Calculated properties

Crystal, Symmetry, Theory, Remark, ΔH_f [eV atom⁻¹]
niobium cobalt nickel silicide NbCoNi₂Si₅, "Imm2, orthorhombic", SOGGA11, -, -0.36
Au₁₂In₃Sn intermetallic, "P4/mmm, tetragonal", optB88-vdW, doubtful: it includes the strain energy of another functional's geometry, -0.06
CdHgGe₂P₃As, "P1, triclinic", HSE, doubtful: it includes the strain energy of another functional's geometry, -0.08
nickel platinum germanide NiPtGe₄, "P2₁2₁2, orthorhombic", optB88-vdW, -, -0.24